We ran ωB97M(2) with measured sublimation enthalpies on the reaction Mo((CH3)3CN)2Cl2(g) → Mo(s) + 2 CH3C(CH2)CH3(g) + Cl2(g) + H2(g) + N2(g) (remark: the same calculation in ωB97M-V missed its lab check) and found that its reaction enthalpy at 298 K is 3.78 eV.
When the reaction RuCl2(CO)3(g) + O3(g) → Ru(s) + 3 CO2(g) + Cl2(g) is calculated with ωB97M-V with measured sublimation enthalpies (remark: this method missed its lab check), the reaction enthalpy at 298 K is -8.03 eV.